DFT results

1. PbInSeI (Pmn2$_1$): r2SCAN+rVV10 calculated density 6.78 g/cm³, E$_{compound}$ − E$_{competing}$ phases 58 meV/atom, cohesive energy 3.00 eV per atom
2. Sc$_3$S$_4$ (I4/mmm): r2SCAN calculated density 3.17 g/cm³, E$_{compound}$ − E$_{competing}$ phases 49 meV/atom, cohesive energy 5.57 eV per atom, density of states at the Fermi level 0.26 per eV per atom
3. β1-NiZn (P4/mmm): r2SCAN calculated density 8.90 g/cm³, E$_{compound}$ − E$_{competing}$ phases -51 meV/atom, cohesive energy 3.29 eV per atom, density of states at the Fermi level 0.27 per eV per atom
4. V$_2$Mo$_2$C$_3$ (I4/mmm): r2SCAN calculated density 7.37 g/cm³, E$_{compound}$ − E$_{competing}$ phases 100 meV/atom, cohesive energy 6.52 eV per atom, density of states at the Fermi level 0.49 per eV per atom